Q: What does r²SCAN+rVV10 give for Cs₂PbThS₄ (space group P2/m, #10)?
A: The VB1–VB2 splitting is 0.66 eV.